1. AlB2P2As (space group I-4m2), +2% biaxial strain in the (001) plane: PBEsol on HSE06 bands + SOC electron mobility perpendicular to the strained plane at 300 K 22.12 cm² V⁻¹ s⁻¹, directionally averaged hole mobility at 300 K 899.6 cm² V⁻¹ s⁻¹, average hole drift mobility in the plane of strain at 300 K 927.1 cm² V⁻¹ s⁻¹, 300 K hole mobility in the direction normal to the strained plane 844.5 cm² V⁻¹ s⁻¹
2. SnSi3 (space group R3m), -0.8% biaxial strain in the (0001) plane: PBEsol on HSE06 bands + SOC electron mobility perpendicular to the strained plane at 300 K 697.7 cm² V⁻¹ s⁻¹